Simulation summary

compound  case  functional  remark  result
oxygen interstitial in low-density a-InGaZnO4 with a density of 4.75 g cm⁻³  at a site where it rests at charge 0 as a peroxide ion, with O bonded to Ga at 1.90 Å, In at 2.28 Å, and O bonded to Zn at 2.15 Å, In at 2.25 Å, In at 2.26 Å  HSE06 (relaxed in HSE06)  a learned potential made the glass; not checked against measurements, and a related check on crystals missed; one site in one model  transition level below conduction band (0/-1) 0.76 eV; transition level above valence band (0/-1) 1.87 eV
O-site N dopant in amorphous InGaZnO (In/Ga/Zn = 2/1/1)  at an O site originally bonded to Ga at 1.83 Å, Ga at 1.88 Å, In at 2.12 Å  DD-PBE0  a learned potential made the glass; not checked against measurements, and a related check on crystals missed; a single hole may be bound too weakly; one site in one model  transition level below conduction band (+1/0) 0.92 eV; transition level below conduction band (0/-1) 1.13 eV; transition level above valence band (+1/0) 2.23 eV; transition level above valence band (0/-1) 2.03 eV
O-site F dopant in amorphous InGaZnO (In/Ga/Zn = 2/3/1)  at an O site originally bonded to Ga at 1.87 Å, In at 2.12 Å, In at 2.14 Å  HISS  a learned potential made the glass; not checked against measurements; one site in one model; includes a lasting rearrangement of the glass  transition level below conduction band (+1/-1) -0.01 eV
H interstitial in amorphous In-Ga-Zn-O (In:Ga:Zn = 10:1:1)  177-atom sample no. 1  r²SCAN  a learned potential made the glass; not checked against measurements; the RPA puts such levels lower in energy; the trap may ionise in a larger cell  transition level below conduction band (+1/-1, between each charge's most stable site) -1.20 eV
interstitial oxygen in amorphous indium gallium oxide (In:Ga = 1:5)  at a site where it rests at charge 0 as a peroxide ion, with O bonded to Ga at 1.91 Å, Ga at 2.04 Å, and O bonded to Ga at 2.08 Å, Ga at 2.21 Å  HSE06  a learned potential made the glass; not checked against measurements, and a related check on crystals missed; a single hole may be bound too weakly; one site in one model; includes a lasting rearrangement of the glass  transition level below conduction band (0/-1) 0.86 eV; transition level below conduction band (-1/-2) 1.56 eV; transition level above valence band (0/-1) 2.36 eV; transition level above valence band (-1/-2) 1.65 eV
N-doped amorphous In-Ga-O (one N_O, In:Ga = 1:2)  at an O site originally bonded to Ga at 1.89 Å, Ga at 2.10 Å, In at 2.21 Å, In at 2.24 Å  DD-PBE0  a learned potential made the glass; not checked against measurements, and a related check on crystals missed; a single hole may be bound too weakly; one site in one model  transition level below conduction band (+1/0) 1.05 eV; transition level below conduction band (0/-1) 1.51 eV; transition level above valence band (+1/0) 2.74 eV; transition level above valence band (0/-1) 2.28 eV
interstitial hydrogen in amorphous indium zinc oxide (In:Zn = 1:3)  mean over samples  DD-PBE0  a learned potential made the glass; not checked against measurements; some of its traps are shallow in r2SCAN, and may ionise in a larger cell  transition level below conduction band (+1/-1, between each charge's most stable site) -0.65 eV
hole-induced peroxide defect (self-trapped holes, net charge +2) in amorphous In-Ga-Zn oxide of atomic ratio In:Ga:Zn = 3:1:2  on atoms within a few Å of an O site at the top of the valence band, originally bonded to Zn at 1.86 Å, Zn at 1.92 Å, Zn at 1.96 Å  HSE06  a learned potential made the glass; not checked against measurements, and a related check on crystals missed; one site in one model  transition level below conduction band (+2/0) 1.26 eV; transition level above valence band (+2/0) 0.97 eV